{"compound": "HfAgGe", "space_group": "P-6m2", "method": "PBEsol+SOC", "DOS near EF (about ±0.2 eV) [states/eV per atom]": 0.573}